Crystal; Case; Method; Remark; Result
clean Mo(110) surface; "C atom (bonded to 3 H and C; one of 8 alike) of intact adsorbed Hf(OiPr)4, coverage 0.65 per nm²"; RPBE ΔSCF on r2SCAN+rVV10 geometries; its lab check passed, but had no case like this; C 1s binding energy (referenced to the Fermi level, calibrated to one measured line) 284.89 eV
α-cristobalite SiO₂(101) slab with single (Q3) silanols at a coverage of 4.9 nm⁻²; "C atom (in a molecule with no bond to the surface; bonded to 3 H and C; C-C 1.51 Å; one of 3 alike) of intact adsorbed Zr(NEtMe)4, coverage 0.61 per nm²"; r2SCAN ΔSCF on r2SCAN+rVV10 geometries; "its lab check passed, but had no case like this; at best metastable, as a reacted form is lower"; binding energy Eb of the carbon 1s level with respect to the vacuum level of the surface without adsorbates (calibrated to one measured line) 289.90 eV
clean Cu(111) surface; "C atom (in C8H24N4Ta; bonded to 3 H and N; one of 8 alike) of the adsorbed product of the step Ta(NMe2)5 → Ta(NMe2)4* + NMe2*, coverage 1.14 per nm²"; RPBE ΔSCF on r2SCAN+rVV10 geometries; "its lab check passed, but had no case like this; the product may have lower forms; the hole is probably overscreened in this small cell"; C 1s binding energy (referenced to the Fermi level, calibrated to one measured line) 286.23 eV
clean Ir(111) surface; "C atom (bonded to 3 H and C; one of 4 alike) of intact adsorbed Zr(NEtMe)4, coverage 0.63 per nm²"; RPBE ΔSCF on r2SCAN+rVV10 geometries; "its lab check passed, but had no case like this; a charge-transfer final state, so the main line may lie higher"; C 1s binding energy (referenced to the Fermi level, calibrated to one measured line) 284.65 eV
Pt(111), with a quarter layer of O in fcc hollows (2×2); "C atom (in C9H15Pt; bonded to 3 H and Pt; 4.4 Å above the adsorbate-free surface's top heavy atom; one of 2 alike) of the adsorbed product of the step Pt(MeCp)Me3 → C9H15Pt* + H* (Pt(MeCp)Me3 dissociates at a C-H bond of the ring's methyl), coverage 0.94 per nm²"; r2SCAN ΔSCF on r2SCAN+rVV10 geometries; "its lab check passed, but had no case like this; the program warned about the relaxation's electronic state; the product may have lower forms; a charge-transfer final state, so the main line may lie higher"; C 1s binding energy (referenced to the Fermi level, calibrated to one measured line) 283.66 eV
F-covered AlN(0001) (3 F per 4 topmost Al); "C atom (bonded to 2 H, C and Zn, and to Al of the surface; C-C 1.57 Å, C-Zn 1.96 Å, C-surface Al 2.20 Å) of intact adsorbed ZnEt2, coverage 1.00 per nm²"; HSE06 ΔSCF on r2SCAN+rVV10 geometries; "its lab check passed, but had no case like this; the slab has an unscreened polarization field; the slab's own field lowers the top's lines by roughly 0.55 eV against the substrate's; at best metastable, as a reacted form is lower; a bond of the surface opens"; binding energy Eb of the carbon 1s level with respect to the vacuum level of the surface without adsorbates (calibrated to one measured line) 290.33 eV
bare W(110); C atom (bonded to 3 H and Al, and to W of the surface) of intact adsorbed AlMe2(OiPr), coverage 0.88 per nm²; r2SCAN ΔSCF on r2SCAN+rVV10 geometries; "its lab check passed, but had no case like this; at best metastable, as a reacted form is lower"; C 1s binding energy (referenced to the Fermi level, calibrated to one measured line) 283.40 eV
clean Si₀.₅Ge₀.₅(100)-p(2×2) with buckled dimers; "C atom (bonded to 3 H and Si; one of 3 alike) of intact adsorbed SiMe3(NMe2), coverage 0.82 per nm²"; PBEsol ΔSCF on r2SCAN+rVV10 geometries; "its lab check passed, but had no case like this; one random arrangement of the alloy"; binding energy Eb of the carbon 1s level with respect to the vacuum level of the surface without adsorbates (calibrated to one measured line) 289.58 eV
a-Al₂O₃ (7.2 F/nm²); "C atom (bonded to 2 F and C; C-F 1.30 Å, C-C 1.33 Å) of intact adsorbed hexafluorobutadiene, coverage 0.90 per nm²"; PBEsol ΔSCF on r2SCAN+rVV10 geometries; "its lab check passed, but had no case like this; one small patch, and a learned potential made the glass; the surface is metastable, as it has a lower form"; binding energy Eb of the carbon 1s level with respect to the vacuum level of the surface without adsorbates (calibrated to one measured line) 296.65 eV
bare a-HfO₂ surface; "C atom (in CH3O; bonded to 3 H and O) of reacted MeOH (split into CH3O (on Hf) and H (on O)), coverage 0.84 per nm²"; HSE06 ΔSCF on r2SCAN+rVV10 geometries; "its lab check passed, but had no case like this; one small patch, and a learned potential made the glass; other products may be lower"; binding energy Eb of the carbon 1s level with respect to the vacuum level of the surface without adsorbates (calibrated to one measured line) 291.07 eV
clean Ta(110) surface; "C atom (in C6H18HfN3; bonded to 3 H and N; C-N 1.44 Å) of the adsorbed product of the step Hf(NMe2)4 → Hf(NMe2)3* + NMe2*, coverage 0.81 per nm²"; RPBE ΔSCF on r2SCAN+rVV10 geometries; "its lab check passed, but had no case like this; the product may have lower forms; the hole is probably overscreened in this small cell; a charge-transfer final state, so the main line may lie higher"; C 1s binding energy (referenced to the Fermi level, calibrated to one measured line) 285.76 eV
Si(100)-2×1 surface saturated with H–Si–Si–NH₂ dimers, all oriented the same way within a row; "C atom (bonded to 2 H, C and Ga; one of 3 alike) of intact adsorbed GaEt3, coverage 0.85 per nm²"; r2SCAN ΔSCF on r2SCAN+rVV10 geometries; its lab check passed, but had no case like this; binding energy Eb of the carbon 1s level with respect to the vacuum level of the surface without adsorbates (calibrated to one measured line) 287.43 eV
pristine (0001) facet of β-phase Si₃N₄; "C atom (in C2H5; bonded to 2 H and C, and to Si of the surface; one of 3 alike) of reacted AlEt3 (split into Al (on N) and 3 × C2H5 (on Si)), coverage 0.67 per nm²"; HSE06 ΔSCF on r2SCAN+rVV10 geometries; "its lab check passed, but had no case like this; the surface is metastable, as it has a lower form; other products may be lower"; binding energy Eb of the carbon 1s level with respect to the vacuum level of the surface without adsorbates (calibrated to one measured line) 289.71 eV
clean Ru(0001) surface; C atom (bonded to H and 2 C) of intact adsorbed Pt(MeCp)Me3, coverage 0.99 per nm²; PBEsol ΔSCF on r2SCAN+rVV10 geometries; "its lab check passed, but had no case like this; partly dissociated, with a bond stretched by over 18%; at best metastable, as a reacted form is lower"; C 1s binding energy (referenced to the Fermi level, calibrated to one measured line) 283.64 eV
clean Pd(111) surface; "C atom (bonded to H, N and C, and to Pd of the surface; one of 2 alike) of intact adsorbed pyridine, coverage 0.95 per nm²"; RPBE ΔSCF on r2SCAN+rVV10 geometries; its lab check passed, but had no case like this; C 1s binding energy (referenced to the Fermi level, calibrated to one measured line) 284.80 eV
bare Co(0001); C atom (bonded to 2 O and C) of intact adsorbed tBuCOOH, coverage 1.19 per nm²; RPBE ΔSCF on r2SCAN+rVV10 geometries; its lab check passed, but had no case like this; C 1s binding energy (referenced to the Fermi level, calibrated to one measured line) 287.16 eV